Computed values

| Formula | Case | Functional | Internuclear distance of the scissile Zr–O bond to the leaving group [Å] | Magnitude of the imaginary wavenumber [1/cm] |
|---|---|---|---|---|
| the fourth transition state in the aqueous cleavage of the Zr-O bond of Zr(OSiH3)2(OH)-OSiH3 (a cluster model of a silicate of Zr) by H2O2 (keeping its O-O bond) | 3 further explicit waters, etchant at 1 mol/L, a path on which the metal first binds the new group; at this point: Zr-O breaks | B3LYP-D4/C-PCM | 3.276 | 77 |
| TS-4 in the aqueous H3PO4 etching of ZrO2, modelled as Zr-O bond cleavage in the Zr(OH)F2-OZr(OH)3 cluster | 3 further explicit waters, etchant at 1 mol/L, a path on which the metal first binds the new group; at this point: Zr-O breaks | B3LYP-D4/C-PCM | 2.963 | 95 |